First-principles data

At the PET-OMat-S (machine-learned potential) level, BAlNAs in R3m, #160 shows a C11 of 158.8 GPa, a C12 of 117.1 GPa, a C13 of 10.42 GPa, a C33 of 189.7 GPa and a C44 of -249.2 GPa. At the MACE-MPA-0 (machine-learned potential) level, MgTaZn in P4/nmm, #129 shows a C11 of 149.9 GPa, a C12 of 47.17 GPa, a C13 of 58.83 GPa, a C33 of 103.5 GPa and a C44 of 18.22 GPa. According to PBEsol, Pb2SiO4 in I4/mmm, #139 (remark: doubtful: the cell is unstable against strain in DFT) has a C11 of 186.3 GPa, a C12 of 102.6 GPa, a C13 of 58.69 GPa, a C33 of 97.61 GPa and a C44 of -6.21 GPa. According to PBEsol, TiNb2Ga in P4/mmm, #123 (remark: doubtful: the cell is unstable against strain in DFT) has a C11 of 164.8 GPa, a C12 of 221.2 GPa, a C13 of 100.7 GPa, a C33 of 256.7 GPa and a C44 of 68.97 GPa. At the MACE-MPA-0 (machine-learned potential) level, Ti6InGe in P-6m2, #187 shows a C11 of 142.4 GPa, a C12 of 149.4 GPa, a C13 of 86.38 GPa, a C33 of 225.4 GPa and a C44 of 45.89 GPa. At the r²SCAN level, MnFePdGa in F-43m, #216 (remark: doubtful) shows a C11 of 25.98 GPa, a C12 of 170.1 GPa and a C44 of 42.45 GPa. According to PET-OMat-S (machine-learned potential), CaZn5P4 in P-3m1, #164 has a C11 of 59.28 GPa, a C12 of 123.9 GPa, a C13 of 34.33 GPa, a C33 of 117.2 GPa and a C44 of -120.2 GPa. At the rVV10 level, ScAlSb2S6 in R3m (remark: doubtful: the cell is unstable against strain in DFT) shows a C11 of -161.0 GPa, a C12 of 299.9 GPa, a C13 of 18.42 GPa, a C33 of 44.98 GPa and a C44 of -3.31 GPa.